Crystal  Space group  Method  Result
SnGe3Se3Te  Pm  revTPSS  electron effective mass 0.47 electron masses
rubidium lithium vanadium oxide RbLi2VO4  No. 121  r2SCAN  hole mass (harmonic mean over directions) 2.067 m_e